Simulation summary

Within r2SCAN+U, MnZnF6 in P-31c is found to have a volume of 11.4 Å3/atom.